Relaxed structures from a DFT study of gaseous Co(CO)2(NO)(py); name: dicarbonyl(nitrosyl)(pyridine)cobalt

They can include metastable forms and fragments. An ion may have rearranged or come apart. Learned potentials proposed many of the starting structures.

The neutral form of Co(CO)2(NO)(py) (7 C, 1 Co, 5 H, 2 N and 3 O atoms, singlet), relaxed in ωB97X-D3(BJ):
18
pbc="F F F"
Co 0.046 0.982 -1.805
C -1.048 -0.118 -2.793
O -1.7 -0.783 -3.453
C -1.033 2.413 -1.391
O -1.677 3.329 -1.17
N 1.646 1.269 -2.352
O 2.743 1.466 -2.733
C 1.211 -0.292 0.61
C 1.307 -0.951 1.833
C 0.135 -1.345 2.477
C -1.087 -1.063 1.869
C -1.087 -0.4 0.645
N 0.036 -0.021 0.026
H 2.101 0.035 0.068
H 2.29 -1.147 2.266
H 0.174 -1.864 3.439
H -2.034 -1.351 2.331
H -2.023 -0.159 0.133

The cation of Co(CO)2(NO)(py) (7 C, 1 Co, 5 H, 2 N and 3 O atoms, charge +1, doublet), relaxed in ωB97X-D3(BJ):
18
pbc="F F F"
Co -0.189 0.461 -1.826
C -0.905 -1.214 -2.568
O -1.328 -2.19 -2.933
C -1.826 1.503 -1.8
O -2.769 2.118 -1.801
N 0.843 1.044 -3.18
O 1.055 1.529 -4.188
C 1.412 -0.059 0.563
C 1.74 -0.35 1.881
C 0.709 -0.546 2.799
C -0.613 -0.444 2.361
C -0.853 -0.148 1.027
N 0.138 0.042 0.139
H 2.193 0.1 -0.187
H 2.789 -0.42 2.176
H 0.932 -0.776 3.844
H -1.452 -0.591 3.044
H -1.874 -0.059 0.647

The anion of Co(CO)2(NO)(py) (7 C, 1 Co, 5 H, 2 N and 3 O atoms, charge -1, doublet), relaxed in ωB97X-D3(BJ):
18
pbc="F F F"
Co -0.109 1.172 -1.725
C -0.807 2.749 -1.359
O -1.268 3.814 -1.222
C 1.495 1.666 -2.266
O 2.509 2.04 -2.711
N -1.077 -0.107 -2.588
O -1.65 -0.382 -3.621
C 0.736 0.28 1.122
C 0.837 -0.45 2.307
C 0.139 -1.655 2.41
C -0.625 -2.074 1.322
C -0.66 -1.275 0.177
N 0.004 -0.123 0.081
H 1.258 1.231 0.983
H 1.452 -0.075 3.129
H 0.192 -2.256 3.324
H -1.191 -3.01 1.351
H -1.236 -1.545 -0.715

The neutral form of Co(CO)2(py) (7 C, 1 Co, 5 H, 1 N and 2 O atoms, doublet), relaxed in ωB97X-D3(BJ):
16
pbc="F F F"
Co 1.392 1.013 -1.43
C 2.754 0.047 -2.073
O 3.651 -0.518 -2.526
C 1.042 2.721 -1.835
O 0.872 3.82 -2.138
C -0.942 0.732 0.404
C -1.833 0.142 1.297
C -1.625 -1.184 1.673
C -0.533 -1.866 1.139
C 0.306 -1.197 0.252
N 0.111 0.079 -0.112
H -1.063 1.768 0.082
H -2.673 0.72 1.686
H -2.305 -1.679 2.372
H -0.326 -2.906 1.402
H 1.173 -1.691 -0.192

The cation of Co(CO)2(py) (7 C, 1 Co, 5 H, 1 N and 2 O atoms, charge +1, triplet), relaxed in ωB97X-D3(BJ):
16
pbc="F F F"
Co 1.652 -1.294 0.182
C 2.14 -1.87 -1.621
O 2.396 -2.191 -2.669
C 2.974 -2.208 1.242
O 3.751 -2.744 1.855
C -1.01 -0.299 0.874
C -2.112 0.545 0.892
C -2.098 1.682 0.084
C -0.981 1.93 -0.715
C 0.079 1.034 -0.676
N 0.069 -0.062 0.104
H -0.985 -1.199 1.494
H -2.965 0.311 1.533
H -2.95 2.368 0.075
H -0.928 2.806 -1.364
H 0.969 1.192 -1.291

The anion of Co(CO)2(py) (7 C, 1 Co, 5 H, 1 N and 2 O atoms, charge -1, singlet), relaxed in ωB97X-D3(BJ):
16
pbc="F F F"
Co 1.547 1.089 -1.18
C 2.765 0.053 -1.953
O 3.528 -0.591 -2.551
C 1.065 2.71 -1.72
O 0.757 3.738 -2.169
C -0.909 0.772 0.428
C -1.836 0.154 1.231
C -1.694 -1.219 1.59
C -0.542 -1.87 1.06
C 0.347 -1.192 0.262
N 0.218 0.146 -0.098
H -1.022 1.823 0.152
H -2.689 0.742 1.587
H -2.418 -1.735 2.226
H -0.343 -2.925 1.279
H 1.228 -1.695 -0.144
